At the optB88-vdW//rev-vdW-DF2 level, Rh(CH2CHCH2)(CO)2* + O* → Rh(CH2CHCH2)(CO)* + CO2* on Rh(100) (remark: this method puts whole depositions too far uphill) shows an energy change of the surface reaction, each species adsorbed on its own of 0.44 eV.
According to r2SCAN+rVV10//rev-vdW-DF2, the reaction Al(CH3CH(CH2)CH3)3(g) + 1/3 [CuI]3(g) → Cu(s) + Al(CH3CH(CH2)CH3)2I(g) + CH3C(CH2)CH3(g) + 1/2 H2(g) (remark: this method missed its lab check, putting depositions too far uphill) has an E_elec(products) − E_elec(reactants) of -0.35 eV, a Gibbs free energy change at 200 °C for gaseous reactants and products each at 1 bar of -1.30 eV, a Gibbs free energy change at 300 °C for gaseous reactants and products each at 1 bar of -1.47 eV and a Gibbs free energy change at 400 °C for gaseous reactants and products each at 1 bar of -1.64 eV.
According to r2SCAN, a Ga atom (neighbours O at 1.88, 1.91, 1.96 and 2.21 Å; H at 1.56 Å; nearest metal Ga at 2.79 Å; 1.56 Å from the defect) at interstitial H (charge -1; as H on metal; nearest metals Ga at 1.6 Å, In at 2.1 Å, Ga at 3.0 Å, Ga at 3.1 Å and Ga at 3.4 Å) in non-crystalline In-Ga oxide of metal composition In:Ga = 2:1 (remark: such values missed their lab check; a learned potential made the glass; usually not the lowest form at this charge) has a ⁷¹Ga quadrupole coupling constant (C_Q) of 12.5 MHz and a quadrupolar asymmetry parameter η_Q of 0.69.
According to r2SCAN ΔSCF, a Ti atom (bonded to 5 N at 1.93 to 2.14 Å; 2.3 Å from the defect's centre; 0.3 Å into the electrode from the electrode's outer plane) at an O vacancy (2.1 Å into the amorphous Al2O3 from the electrode's outer plane) in a stack of amorphous Al2O3 sandwiched between TiN(001) electrodes with 5.2 additional O atoms/nm² (remark: atoms' shifts narrowly missed their lab check; one small model of the interface; the stack has a lower, rebuilt form) has a Ti 2p CLS vs. the same atom with the defect absent of -0.76 eV.
According to PBEsol + Kubo-Greenwood, randomly distributed Si_Al substitutional defects in tetragonal copper dialuminide (CuAl2) (I4/mcm) (concentration 9% on the aluminum sublattice, 6.2 per 100 sites overall, frozen ions, orientationally averaged) has a residual resistivity ρ_0 of 7.6 μΩ·cm and a concentration-normalised residual resistivity of the defects of 1.2 μΩ cm per % of sites.
According to r2SCAN, the (N_O + V_O) complex in sapphire (aluminum oxide) (charge 0, C1 symmetry, local vibrational mode: the only one) has a fractional contribution of the defect's nitrogen atom to the kinetic energy of the mode of 0.73, a modal KE fraction (Al neighbour, 1.83 Å from defect N) of 0.07, a modal KE fraction (Al neighbour, 1.87 Å from defect N) of 0.02 and an angle between the c axis and the displacement of the defect N atom of 47 deg.
At the r2SCAN level, the (Cl_C + Ga_Si) complex in 4H-silicon carbide (P6_3mc) (4H structure, net charge +2, at the C position with 4 Si atoms 1.89 Å away and the Si position with 4 C atoms 1.89 to 1.90 Å away) (remark: such values missed their lab check) shows an initial-state chemical shift of the C 1s binding energy with respect to the defect-free host, averaged over 3 atoms located 4.1 Å from the center of the defect of 1.00 eV.
According to r2SCAN+rVV10//rev-vdW-DF2, Ni(iPr-dad)2 adsorbed on Ni/Si-terminated NiSi(111) precovered with 1.3 N(CH3)2 per nm² (1.54 nm² cell, iPr-dad: 1,4-diisopropyl-1,4-diazabutadiene) (remark: the same calculation in rev-vdW-DF2 missed its lab check on clean surfaces) has an adsorption energy (negative values indicate binding) of -1.88 eV and a change in adsorbate binding energy from the clean surface (positive = weakened, negative = strengthened) of 0.22 eV.
According to PBEsol on r2SCAN+rVV10 geometries, Sc(Zr) substitutional point defect at the 180° domain wall with (010) wall plane in FE orthorhombic Pca2_1 ZrO2 (Pbca-like wall, tetragonal mode reversed, polar layers in registry, charge state -1, defect at (0, 0, 0) in the nonpolar parent cell, one defect per 54 Å² of wall, wall motion with O passing through the cation plane) (remark: not checked against measurements) has a barrier to domain-wall motion in the defect-free reference, same wall area of 0.650 eV.
At the HSE06 on r2SCAN geometries level, a Ga atom (bonded to 4 O; 3.57 Å from the defect) at interstitial H (charge -1; as a hydroxyl; nearest metals Ga at 2.4 Å, Ga at 2.5 Å, Ga at 2.7 Å, Ga at 3.3 Å and Ga at 3.3 Å) in amorphous Ga2O3 (a-Ga2O3) (remark: such values missed their lab check; a learned potential made the glass; metals trap two of the electrons; includes a lasting rearrangement of the glass) shows a ⁷¹Ga quadrupole coupling constant (C_Q) of -13.9 MHz.
According to transition-state theory on PBEsol with r2SCAN+rVV10's prefactor, a single Mg adatom on bare InAs(110) (remark: the same calculation in r2SCAN+rVV10 missed its lab check on barriers; the adatom is metastable, as it's lower once it enters or rearranges the surface) has a hopping rate per path in the easiest direction at 25 °C of 59 s⁻¹, a hopping rate per path in the easiest direction at 100 °C of 9400 s⁻¹, a hopping rate per path in the easiest direction at 250 °C of 3e+06 s⁻¹ and a hopping rate per path in the easiest direction at 400 °C of 7.5e+07 s⁻¹.
At the DD-r2SCAN + one-dimensional multiphonon theory with HSE06 coupling level, the (N_O + V_Zn) complex in B4 zinc oxide (M_tot = 2 μ_B at q = +1, M_tot = 1 μ_B at q = 0, metastable state at q = +1) (remark: one charge is never the lowest (negative U); from an extrapolated curve; such values missed their lab check badly, and real capture can be far faster) shows a direct MPE hole capture cross section at 300 K (initial charge 0) of 1.3e-19 cm².